Calculated properties

We ran r2SCAN on La2Pt4GaSb3 (space group P-4m2) and found that its electrons per atom (filled shells, Sb 5p) is 3.3 and its band centre from the Fermi level (filled shells, Sb 5p) is -4.21 eV.